r²SCAN+rVV10 gives the reaction GeCl2(g) + H* → GeHCl2* (insertion in a surface bond) at a surface Si atom on (2×1) phase of H-capped Si(001) (lateral cell size 2.36 nm²) a zero-point correction to the activation barrier (from the adsorbed state) of -0.02 eV, a zero-point correction to the transition-state energy (relative to the separated reactants) of -0.02 eV, a zero-point correction to the adsorption energy before reaction of 0.01 eV and a zero-point correction to the reaction energy (from the separated reactants to the product) of 0.04 eV.

r²SCAN+rVV10 predicts that the etch step (*O)3Si(CH3) + HF(g) + HF(g) → (*O)3SiF + CH4(g) + HF(g) (HF replacing CH3, with a second HF as the proton's relay) on amorphous SiO2 with 4.1 Si-CH3 per nm² (at the Si that starts bonded to O at 1.62, O at 1.64, O at 1.67 and C at 1.85 Å, whose 1.85 Å bond breaks, 1.45 nm² cell) (remark: one patch of a glass that a learned potential made; one site of one small amorphous model) has a zero-point correction to the activation barrier (from the adsorbed state) of -0.12 eV, a zero-point correction to the transition-state energy (relative to the separated reactants) of 0.03 eV and a zero-point correction to the co-adsorption energy of both molecules before reaction of 0.15 eV.